Computed values

Task: estimate the RPBE//rev-vdW-DF2 result for CH3CNC(CH3)NC(CH2)CH2 adsorbed on Ni-terminated δ-Ni2Si(100) (axes b < a < c) (remark: the same calculation in rev-vdW-DF2 missed its lab check).
Answer: formation energy taking CH4(g), NH3(g) and H2(g) as reference states 10.08 eV

Q: What does r2SCAN+rVV10//rev-vdW-DF2 give for SiH3SiH adsorbed on the Ni/Si termination of NiSi(111) (remark: the same calculation in rev-vdW-DF2 missed its lab check; some starts fell apart, so it may be short-lived)?
A: The formation energy (reference species: SiH4(g), H2(g)) is -0.92 eV.

Q: What does DD-PBE0 give for amorphous indium gallium zinc oxide (In:Ga:Zn = 10:1:1 in atomic ratio) with interstitial oxygen (at a site where it rests at charge 0 as a peroxide ion, with O bonded to Ga at 1.86 Å, In at 2.40 Å, and O bonded to Zn at 2.19 Å, In at 2.20 Å, In at 2.22 Å, Fermi level at the conduction band minimum, against ½O2) (remark: a learned potential made the glass; not checked against measurements, and a related check on crystals missed; a single hole may be bound too weakly; one site in one model)?
A: The formation energy in charge state -1 is -0.39 eV.

Task: estimate the DFT-r2SCAN result for H_i near the SiO2/4H-SiC(1-100) interface (2.9 Å into the 4H-SiC from interface 1, bonded to 1 C + 1 Si at charge +1, bonded to 3 Si at charge -1, Fermi level at the VBM of 4H-SiC, against H2 molecules) (remark: one site in one model; its depth differs with its charge; not checked against measurements).
Answer: defect formation energy in charge state -1 3.81 eV

Q: What does rev-vdW-DF2 give for C2* on Co/Si-terminated CoSi(100) with Si* preadsorbed at 15.4 nm⁻² (lateral cell area: 1.17 nm²) (remark: this method missed its lab check on clean surfaces; the surface itself rearranges)?
A: The formation energy (reference species: CH4(g), H2(g)) is 3.70 eV and the adsorption energy penalty vs. the clean surface (positive = weaker binding) is -0.23 eV.

Q: What does DD-PBE0 give for a water molecule taken up intact or as two OH groups by a loosely packed amorphous InGaZnO4 network of density 4.75 g/cm³ (at a site beside a void where it rests at charge 0 as two hydroxyls, with O bonded to Zn at 2.08 Å, Zn at 2.13 Å, Zn at 2.16 Å, and O bonded to Zn at 1.99 Å, In at 2.12 Å, Fermi level at the conduction band minimum, against water vapour) (remark: a learned potential made the glass; not checked against measurements, and a related check on crystals missed; without dispersion; one site in one model)?
A: The formation energy in charge state 0 is -2.43 eV.

Q: What does rev-vdW-DF2 give for Cp adsorbed on Rh(111) precovered with 7.9 CO per nm² (1.01 nm² cell) (remark: this method missed its lab check on clean surfaces)?
A: The formation energy (reference species: CH4(g), H2(g)) is 3.95 eV and the adsorption energy penalty vs. the clean surface (positive = weaker binding) is 0.35 eV.

Q: What does DD-PBE0 give for an interstitial O2 molecule in amorphous In-Ga-Zn oxide (In:Ga:Zn = 2:3:1) (at a site beside a void where it rests at charge 0 as a triplet O2 molecule, with O bonded to no metal, and O bonded to no metal, Fermi level at the conduction band minimum, against O2 gas) (remark: a learned potential made the glass; not checked against measurements, and a related check on crystals missed; without dispersion; one site in one model)?
A: The formation energy in charge state 0 is 1.14 eV, the formation energy in charge state -1 is 0.39 eV and the formation energy in charge state -2 is -1.27 eV.

Q: What does rev-vdW-DF2 give for Ti(CH3)2(NH3)Cp2 adsorbed on N/Ti-terminated TiN(100) (remark: this method missed its lab check)?
A: The formation energy relative to Ti(s), CH4(g), NH3(g) and H2(g) is 10.55 eV.

Q: What does rev-vdW-DF2 give for CH3N adsorbed on the Al/Ni termination of NiAl(110) (remark: this method missed its lab check)?
A: The formation energy taking CH4(g), NH3(g) and H2(g) as reference states is 0.54 eV.

Task: estimate the RPBE//rev-vdW-DF2 result for CCOH(ads) on Ru(0001) (remark: the same calculation in rev-vdW-DF2 missed its lab check).
Answer: formation energy taking CH4(g), H2O(g) and H2(g) as reference states 3.42 eV

Task: estimate the optB88-vdW//rev-vdW-DF2 result for Zr(N(CH3)2)2Cp adsorbed on Si-terminated ZrSi2(021) (axes c < a < b) (remark: the same calculation in rev-vdW-DF2 missed its lab check).
Answer: formation energy relative to Zr(s), CH4(g), NH3(g) and H2(g) 4.99 eV

Q: What does optB88-vdW//rev-vdW-DF2 give for CF2(ads) on Cu(111) (remark: the same calculation in rev-vdW-DF2 missed its lab check)?
A: The formation energy taking HF(g), CH4(g) and H2(g) as reference states is 3.12 eV.

Task: estimate the DFT-r2SCAN result for interstitial O in amorphous In-Ga-Zn oxide (In:Ga:Zn = 3:2:1) (at a site where it rests at charge 0 as a peroxide ion, with O bonded to In at 2.12 Å, In at 2.18 Å, and O bonded to In at 2.19 Å, In at 2.25 Å, Fermi level at the conduction band minimum, against ½O2) (remark: a learned potential made the glass; not checked against measurements, and a related check on crystals missed; one site in one model).
Answer: formation energy in charge state 0 0.50 eV and formation energy in charge state -2 -0.41 eV

Q: What does DFT-HSE06 give for substitutional F on the O site in amorphous In-Zn-O (In:Zn = 5:1) (threefold O site in the pristine host with Zn at 1.93 Å and In at 2.10 and 2.14 Å, E_F = E_C, ½F2 and ½O2 as references) (remark: a learned potential made the glass; not checked against measurements; one site in one model)?
A: The formation energy in charge state +1 is -2.12 eV.

Q: What does DFT-HSE06 give for amorphous indium gallium zinc oxide (In:Ga:Zn = 2:2:1 in atomic ratio) with interstitial fluorine (site-averaged, E_F at the CBM, relative to ½F2) (remark: a learned potential made the glass; not checked against measurements)?
A: The formation energy in charge state -1 is -3.19 eV.

Task: estimate the RPBE//rev-vdW-DF2 result for TaHCl4 adsorbed on Al-terminated Al3Ta(110) (remark: the same calculation in rev-vdW-DF2 missed its lab check).
Answer: reaction energy of formation from solid tantalum, gaseous HCl and gaseous H2 -4.11 eV

Q: What does DFT-r2SCAN give for an O vacancy with one H inside, in amorphous GaZnO (cation ratio Ga:Zn = 1:1) (site-averaged, E_F at the CBM, relative to ½O2 and ½H2) (remark: a learned potential made the glass; not checked against measurements)?
A: The formation energy in charge state +1 is 3.76 eV.

Q: What does DFT-r2SCAN give for a vacancy of Ta in amorphous Cu50Ta50 (mean over sites) (remark: not checked against measurements; a learned potential made the glass; only 2 sites gave a value; sites were chosen for an easy hop of the host's atom)?
A: The energy to form the vacancy, with the removed Ta atom placed in bulk Ta is 2.33 eV.

Task: estimate the rev-vdW-DF2 result for SiHI2 adsorbed on (112)-oriented, Si-terminated tetragonal MoSi2 after prior adsorption of 19.4 Mo atoms/nm² (lateral cell area: 1.24 nm²) (remark: this method missed its lab check on clean surfaces; an adsorbed state may be short-lived).
Answer: formation energy taking HI(g), SiH4(g) and H2(g) as reference states -4.74 eV

Task: estimate the DFT-r2SCAN result for V_O defect in the interface region of a-HfO2 on a-In2O3 (interface 2, depth 3.0 Å into a-HfO2, first shell of 3 Hf, Fermi energy at the a-In2O3 VBM, molecular O2 as reference) (remark: one site in one model; a lower structure may be missing; not checked against measurements).
Answer: defect formation energy in charge state +2 -0.09 eV

Task: estimate the HSE06 (relaxed in HSE06) result for substitutional N on the O site in amorphous In-Ga-O (In:Ga = 1:1) (on a threefold O site with Ga (1.84, 1.84 Å) and In (2.18 Å) neighbors in the defect-free host, Fermi energy at the conduction band edge, with respect to ½N2 and ½O2) (remark: a learned potential made the glass; not checked against measurements, and a related check on crystals missed; one site in one model).
Answer: formation energy in charge state 0 4.54 eV and formation energy in charge state -1 4.11 eV

Task: estimate the HSE06 (relaxed in HSE06) result for interstitial O2 in a-InGaZnO with In:Ga:Zn = 2:1:2 (void-adjacent site where it sits as triplet O2 in charge state 0, neither O bonded to a metal, E_F at the CBM, relative to O2 gas) (remark: a learned potential made the glass; not checked against measurements, and a related check on crystals missed; without dispersion; one site in one model).
Answer: formation energy in charge state 0 0.38 eV, formation energy in charge state -1 0.09 eV and formation energy in charge state -2 0.24 eV

Task: estimate the rev-vdW-DF2 result for CH2CHCH(ads) on Co(0001) (remark: this method missed its lab check).
Answer: formation energy (reference species: CH4(g), H2(g)) 2.43 eV